Simulation summary

## MoS₂(0001) [P6₃/mmc]/SrN₂O₆(111) [Pa-3] interface
r²SCAN+rVV10 with HSE06 band edges results
ΔE_v (MoS₂ relative to SrN₂O₆): 4.20 eV
ΔE_c (MoS₂ relative to SrN₂O₆): -0.135 eV

## Cu(111)/Ta₂O₅(110) (B-type pentoxide structure) stack
r²SCAN+rVV10 results
equilibrium interface separation d_eq: 2.04 Å

## CdCl₂/Cu₂WS₄ van der Waals heterostructure
r²SCAN+rVV10 results
interface binding energy: 9.62 meV Å⁻²
interface spacing: 3.27 Å
interface dipole energy: -0.0390 eV

## Nb₃Bi/a-ZrO₂ gate stack
r2SCAN meta-GGA results
remark: a learned potential made the glass; this method failed a lab check: effective work function on HfO₂
WF_eff: 4.13 eV